When a Si atom (bonded to 4 O at 1.61 to 1.62 Å; 4.7 Å into the amorphous SiO2 from the interface at the C face (000-1) of 4H-SiC) in a stack of SiO2/4H-SiC stack with (0001) and (000-1) interfaces (model 2) is calculated with HSE06 ΔSCF (remark: atoms' shifts narrowly missed their lab check; one small model of the interface; the frozen core made Si's shifts 12% too large in test molecules; includes this model's interface dipole), the Si 2p BE shift (reference: mean peak position inside the 4H-SiC) is 2.85 eV. We ran PBEsol ΔSCF on r2SCAN geometries on interstitial H next to interstitial N in diamond cubic Si [Fd-3m] (charge 0, atom: Si with 1 N at 1.71 Å and 3 Si at 2.32 to 2.34 Å, 1.7 Å from the defect) (remark: such values missed their lab check; one k-point can split like atoms by about 0.3 eV; the frozen core may make Si's shifts 10 to 20% too large) and found that its Si 2p core-level binding energy shift from the defect-free crystal is 0.13 eV. When a Si atom (bonded to 4 Si at 2.34 to 2.39 Å; 0.9 Å into the Si from the interface) in a stack of (110)Si/SiO2 structure is calculated with HSE06 ΔSCF (remark: atoms' shifts narrowly missed their lab check; one small model of the interface; the frozen core made Si's shifts 12% too large in test molecules), the Si 2p core-level shift with respect to the mean binding energy in the silicon interior is -0.20 eV. When a Si atom (bonded to 3 O at 1.58 to 1.62 Å and 1 F at 1.63 Å; bonded to the added F; 1.4 Å into the amorphous SiO2 from the interface) at an O vacancy with added F (charge +1; 0.1 Å into the amorphous HfO2 from the interface) in a stack of amorphous HfO2 film on amorphous SiO2 is calculated with r2SCAN ΔSCF on HSE06 geometries (remark: atoms' shifts narrowly missed their lab check; one small model of the interface; the frozen core made Si's shifts 12% too large in test molecules), the core-level shift (CLS) of Si 2p from its mean binding energy inside the pristine (defect-free) amorphous SiO2 is 1.32 eV.